| Crystal | System | Method | Remark | Result |
|---|---|---|---|---|
| BP (F-43m) with a substitutional selenium concentration of 2.7×10²¹ cm⁻³ (6.25% of the phosphorus sublattice) | periodic dopants in the neutral charge state, lattice vectors of the r2SCAN-relaxed undoped host, spin-orbit effects omitted | LAK on r2SCAN geometries | not checked against measurements | Fermi level relative to the conduction band minimum 0.441 eV |
| amorphous Ga-Zn-O with Ga:Zn = 5:1 | O atom (neighbours Ga at 1.84 Å (which has 4 O), Ga at 1.98 Å (5 O), Ga at 2.00 Å (5 O)), defect-free, melt-quenched sample 5, broadened by 1 eV, energy scale aligned to the experimental peak of ZnO | r2SCAN with half a core hole | not checked against measurements; a learned potential made the glass | O K-edge absorption cross section at the 1st of 2 peaks 1.32 Mb; O K-edge absorption cross section at the 2nd of 2 peaks 0.77 Mb |